With DFT-r2SCAN, we obtain for Pb2SrCaSe4 (P2/m) a mean atomic volume of 29 Å3/atom.
With DFT-HSE06, we obtain for Cd3MgS2Se2 (Cmmm) (+1% [010] uniaxial strain) a theoretical lowest direct band-gap energy E_dir of 0.522 eV.